r2SCAN+rVV10 gives a-Si<sub>21.7</sub>Ge<sub>11.7</sub>O<sub>66.7</sub> (remark: a learned potential made the glass) a harmonic specific heat at 500 K of 0.796 J g⁻¹ K⁻¹ and a harmonic specific heat at 600 K of 0.843 J g⁻¹ K⁻¹. r2SCAN+rVV10 predicts that a-SiN:H (55 at.% Si, 8 at.% N and 37 at.% H, mass density 2.264 g cm⁻³) (remark: a learned potential made the glass) has a harmonic specific heat at 100 K of 0.300 J g⁻¹ K⁻¹, a harmonic specific heat at 150 K of 0.475 J g⁻¹ K⁻¹, a harmonic specific heat at 200 K of 0.629 J g⁻¹ K⁻¹, a harmonic specific heat at 250 K of 0.756 J g⁻¹ K⁻¹, a harmonic specific heat at room temperature of 0.857 J g⁻¹ K⁻¹ and a harmonic specific heat at 400 K of 1.00 J g⁻¹ K⁻¹. r2SCAN+rVV10 gives a-AgGeTe (atomic ratio Ag:Ge:Te = 19:20:61) (remark: a learned potential made the glass) a harmonic specific heat at 100 K of 0.182 J g⁻¹ K⁻¹, a harmonic specific heat at 150 K of 0.201 J g⁻¹ K⁻¹, a harmonic specific heat at 200 K of 0.209 J g⁻¹ K⁻¹, a harmonic specific heat at 250 K of 0.213 J g⁻¹ K⁻¹, a harmonic specific heat at room temperature of 0.216 J g⁻¹ K⁻¹ and a harmonic specific heat at 400 K of 0.218 J g⁻¹ K⁻¹. r2SCAN+rVV10 gives a-Si<sub>24.2</sub>Ba<sub>13.6</sub>O<sub>62.1</sub> (remark: a learned potential made the glass) a harmonic specific heat at 100 K of 0.220 J g⁻¹ K⁻¹, a harmonic specific heat at 150 K of 0.306 J g⁻¹ K⁻¹, a harmonic specific heat at 200 K of 0.373 J g⁻¹ K⁻¹, a harmonic specific heat at 250 K of 0.428 J g⁻¹ K⁻¹, a harmonic specific heat at room temperature of 0.472 J g⁻¹ K⁻¹ and a harmonic specific heat at 400 K of 0.539 J g⁻¹ K⁻¹. r2SCAN+rVV10 predicts that a-GeSbSe (atomic ratio Ge:Sb:Se = 8:40:52) (remark: a learned potential made the glass) has a harmonic specific heat at 500 K of 0.257 J g⁻¹ K⁻¹ and a harmonic specific heat at 600 K of 0.259 J g⁻¹ K⁻¹. r2SCAN+rVV10 gives a-Al<sub>13.4</sub>B<sub>9.3</sub>Si<sub>8.2</sub>Ge<sub>6.3</sub>O<sub>62.9</sub> (remark: a learned potential made the glass) a harmonic specific heat at 100 K of 0.262 J g⁻¹ K⁻¹, a harmonic specific heat at 150 K of 0.404 J g⁻¹ K⁻¹, a harmonic specific heat at 200 K of 0.524 J g⁻¹ K⁻¹, a harmonic specific heat at 250 K of 0.624 J g⁻¹ K⁻¹, a harmonic specific heat at room temperature of 0.708 J g⁻¹ K⁻¹ and a harmonic specific heat at 400 K of 0.833 J g⁻¹ K⁻¹. r2SCAN+rVV10 predicts that a-GeSiTe (atomic ratio Ge:Si:Te = 27:42:31) (remark: a learned potential made the glass) has a harmonic specific heat at 500 K of 0.337 J g⁻¹ K⁻¹ and a harmonic specific heat at 600 K of 0.342 J g⁻¹ K⁻¹. r2SCAN+rVV10 predicts that a-Ta<sub>16</sub>Ti<sub>8.4</sub>Nb<sub>3.3</sub>Si<sub>2.4</sub>O<sub>69.9</sub> (remark: a learned potential made the glass) has a harmonic specific heat at 100 K of 0.153 J g⁻¹ K⁻¹, a harmonic specific heat at 150 K of 0.231 J g⁻¹ K⁻¹, a harmonic specific heat at 200 K of 0.293 J g⁻¹ K⁻¹, a harmonic specific heat at 250 K of 0.340 J g⁻¹ K⁻¹, a harmonic specific heat at room temperature of 0.376 J g⁻¹ K⁻¹ and a harmonic specific heat at 400 K of 0.424 J g⁻¹ K⁻¹. r2SCAN+rVV10 gives a-Si<sub>19.9</sub>Ge<sub>10.1</sub>Ca<sub>4.9</sub>O<sub>65</sub> (remark: a learned potential made the glass) a harmonic specific heat at 500 K of 0.804 J g⁻¹ K⁻¹ and a harmonic specific heat at 600 K of 0.849 J g⁻¹ K⁻¹. r2SCAN+rVV10 predicts that a-C:H (70 at.% C and 30 at.% H, mass density 1.951 g cm⁻³) (remark: a learned potential made the glass) has a harmonic specific heat at 100 K of 0.195 J g⁻¹ K⁻¹, a harmonic specific heat at 150 K of 0.364 J g⁻¹ K⁻¹, a harmonic specific heat at 200 K of 0.546 J g⁻¹ K⁻¹, a harmonic specific heat at 250 K of 0.731 J g⁻¹ K⁻¹, a harmonic specific heat at room temperature of 0.914 J g⁻¹ K⁻¹ and a harmonic specific heat at 400 K of 1.25 J g⁻¹ K⁻¹. r2SCAN+rVV10 gives amorphous Al50Y28Sc13La9 oxide (remark: a learned potential made the glass) a harmonic specific heat at 500 K of 0.673 J g⁻¹ K⁻¹ and a harmonic specific heat at 600 K of 0.700 J g⁻¹ K⁻¹. r2SCAN+rVV10 predicts that a-Si<sub>25.7</sub>Mg<sub>11.5</sub>O<sub>62.8</sub> (remark: a learned potential made the glass) has a harmonic specific heat at 500 K of 1.00 J g⁻¹ K⁻¹ and a harmonic specific heat at 600 K of 1.06 J g⁻¹ K⁻¹. r²SCAN gives FeNiB metallic glass (atomic ratio Fe:Ni:B = 73:7:20) (remark: a learned potential made the glass) a harmonic specific heat at 500 K of 0.500 J g⁻¹ K⁻¹ and a harmonic specific heat at 600 K of 0.509 J g⁻¹ K⁻¹. r2SCAN+rVV10 gives amorphous Al40Si40Ca20 oxide (remark: a learned potential made the glass) a harmonic specific heat at 500 K of 0.956 J g⁻¹ K⁻¹ and a harmonic specific heat at 600 K of 1.01 J g⁻¹ K⁻¹. r2SCAN+rVV10 predicts that a-Si<sub>5</sub>As<sub>2</sub>Te<sub>3</sub> (remark: a learned potential made the glass) has a harmonic specific heat at 100 K of 0.199 J g⁻¹ K⁻¹, a harmonic specific heat at 150 K of 0.255 J g⁻¹ K⁻¹, a harmonic specific heat at 200 K of 0.291 J g⁻¹ K⁻¹, a harmonic specific heat at 250 K of 0.314 J g⁻¹ K⁻¹, a harmonic specific heat at room temperature of 0.329 J g⁻¹ K⁻¹ and a harmonic specific heat at 400 K of 0.345 J g⁻¹ K⁻¹. r2SCAN+rVV10 gives a-SiC<sub>10.375</sub>N<sub>1.125</sub> (mass density 2.609 g cm⁻³) (remark: a learned potential made the glass) a harmonic specific heat at 100 K of 0.128 J g⁻¹ K⁻¹, a harmonic specific heat at 150 K of 0.274 J g⁻¹ K⁻¹, a harmonic specific heat at 200 K of 0.435 J g⁻¹ K⁻¹, a harmonic specific heat at 250 K of 0.592 J g⁻¹ K⁻¹, a harmonic specific heat at room temperature of 0.739 J g⁻¹ K⁻¹ and a harmonic specific heat at 400 K of 0.989 J g⁻¹ K⁻¹. r2SCAN+rVV10 predicts that a-Al<sub>22.2</sub>Ba<sub>10.3</sub>Si<sub>6.6</sub>Sr<sub>2.1</sub>O<sub>58.8</sub> (remark: a learned potential made the glass) has a harmonic specific heat at 100 K of 0.220 J g⁻¹ K⁻¹, a harmonic specific heat at 150 K of 0.319 J g⁻¹ K⁻¹, a harmonic specific heat at 200 K of 0.401 J g⁻¹ K⁻¹, a harmonic specific heat at 250 K of 0.466 J g⁻¹ K⁻¹, a harmonic specific heat at room temperature of 0.519 J g⁻¹ K⁻¹ and a harmonic specific heat at 400 K of 0.592 J g⁻¹ K⁻¹. r2SCAN+rVV10 gives a-Si–B–O–N (29.8 at.% Si, 9.9 at.% B, 32 at.% O and 28.3 at.% N) (remark: a learned potential made the glass) a harmonic specific heat at 100 K of 0.215 J g⁻¹ K⁻¹, a harmonic specific heat at 150 K of 0.368 J g⁻¹ K⁻¹, a harmonic specific heat at 200 K of 0.507 J g⁻¹ K⁻¹, a harmonic specific heat at 250 K of 0.630 J g⁻¹ K⁻¹, a harmonic specific heat at room temperature of 0.736 J g⁻¹ K⁻¹ and a harmonic specific heat at 400 K of 0.901 J g⁻¹ K⁻¹. r2SCAN+rVV10 predicts that amorphous As15Ge7Se78 (remark: a learned potential made the glass) has a harmonic specific heat at 100 K of 0.225 J g⁻¹ K⁻¹, a harmonic specific heat at 150 K of 0.266 J g⁻¹ K⁻¹, a harmonic specific heat at 200 K of 0.287 J g⁻¹ K⁻¹, a harmonic specific heat at 250 K of 0.298 J g⁻¹ K⁻¹, a harmonic specific heat at room temperature of 0.304 J g⁻¹ K⁻¹ and a harmonic specific heat at 400 K of 0.311 J g⁻¹ K⁻¹. r²SCAN gives TiTaB metallic glass (atomic ratio Ti:Ta:B = 49:20:31) (remark: a learned potential made the glass) a harmonic specific heat at 500 K of 0.366 J g⁻¹ K⁻¹ and a harmonic specific heat at 600 K of 0.374 J g⁻¹ K⁻¹. r2SCAN+rVV10 predicts that amorphous Zn64In22Zr14 oxide (remark: a learned potential made the glass) has a harmonic specific heat at 500 K of 0.514 J g⁻¹ K⁻¹ and a harmonic specific heat at 600 K of 0.528 J g⁻¹ K⁻¹. r2SCAN+rVV10 gives a-Hf<sub>23.6</sub>Al<sub>6.3</sub>La<sub>5.3</sub>O<sub>64.7</sub> (remark: a learned potential made the glass) a harmonic specific heat at 500 K of 0.361 J g⁻¹ K⁻¹ and a harmonic specific heat at 600 K of 0.373 J g⁻¹ K⁻¹. r2SCAN+rVV10 predicts that a-SiN<sub>0.053</sub> (mass density 2.297 g cm⁻³) (remark: a learned potential made the glass) has a harmonic specific heat at 500 K of 0.833 J g⁻¹ K⁻¹ and a harmonic specific heat at 600 K of 0.856 J g⁻¹ K⁻¹. r2SCAN+rVV10 predicts that amorphous Zr76Y24 oxide (remark: a learned potential made the glass) has a harmonic specific heat at 500 K of 0.536 J g⁻¹ K⁻¹ and a harmonic specific heat at 600 K of 0.552 J g⁻¹ K⁻¹.